Simulation summary

r2SCAN gives CsKNaYCl₆ (F4̄3m) a calculated band gap of 5.7 eV.